Simulation summary

compound	symmetry	system	method	remark	result
GeS2	P63mc	-	r2SCAN+D3(BJ)	-	minimum optical phonon frequency ω_min at the Γ point (imaginary modes negative) 29.68 cm⁻¹
RbCsPtC2	P3m1	-	r²SCAN	-	cell volume per atom 28 Å3/atom
Ca6ZrSe2S6	Fm-3m	-	rev-vdW-DF2	-	enthalpy of formation -2.1 eV/atom
LaBrClI	Pm	shear strain of +3.38% between the [100] and [010] directions	WC	-	calculated energy gap 2.5 eV
ZrCoNiSi2	I-4m2	uniaxial strain ∥ [001]: +2%, transverse dimensions constant	GGA-PBEsol	-	density of states N(E) averaged over approximately EF ± 0.2 eV 0.724 states/eV per atom; spin polarization near the Fermi level 13.55 %; maximum local spin moment 0.325 Bohr magnetons; ΔE vs. the undeformed cell 5.157 meV atom⁻¹; σ_uniaxial (tensile > 0) 5.901 GPa
CdI2-type SiS2	-	+3% isotropic strain within the (0001) plane	HSE06+D3	-	calculated energy gap 2.2 eV
TiAgCu4	F-43m	shear strain of +3% between the [001] and [110] directions	r²SCAN	without LO-TO splitting	highest Γ-point phonon frequency 359 cm⁻¹
ordered FeAl1.5Ga0.5	C2	-1% isotropic strain within the (001) plane	r²SCAN	-	ΔE vs. the undeformed cell 2.775 meV atom⁻¹; average in-plane stress (σxx + σyy)/2 (tensile > 0) -3.633 GPa
RbZnP	P4/nmm	-	PET-OMat-S (machine-learned potential)	without LO-TO splitting	highest Γ-point phonon frequency 261 cm⁻¹
Ti4Cr	I4/m	+3% biaxial strain in the (001) plane	GGA-PBEsol	-	minimum optical phonon frequency ω_min at the Γ point (imaginary modes negative) 60.19 cm⁻¹
ScAgIn	Amm2	-	PET-OMat-S (machine-learned potential)	-	elastic Debye temperature θD 261.6 K
Mg3Rh2CuIn3	P-62m	-	r²SCAN	-	D_calc 7.264 g/cm3; mean nearest-neighbour distance 2.730 Å; lattice constant a 7.550 Å; unit cell dimension c 3.180 Å; mean distance d_avg of the 11 nearest atoms from the Cu site 2.803 Å